The lanthanum–fluorine complex (La_Hf–F_O) in HfO2 (Pca21) (charge -1, spin 1/2, on the O site with 3 Hf at a mean 2.10 Å, about C1 symmetry, nucleus: Hf with 7 O at 2.03 to 2.26 Å, 5.74 Å from the atom with the most spin) was studied in r²SCAN on HSE06 geometries (remark: this charge is never the stable one; the electron may be partly the host's own), where its net spin on the atom (in its Voronoi cell) equals 0.004 electrons.